Task: estimate the r²SCAN result for Rh3Ni in Pm-3m, #221.
Answer: average volume per atom 13.1 Å3/atom

Task: estimate the r²SCAN result for Ta6Hf2C7 in P4_332, #212.
Answer: average volume per atom 12.2 Å3/atom